Computed values

crystal  symmetry  case  functional  remark  Bader charge of the Si atom (defect charge +1) [e]
Zn4SeS3  P-43m  Si atom occupying a S lattice site (Si(S)), ordered alloy  r²SCAN  this charge state isn't settled  -0.07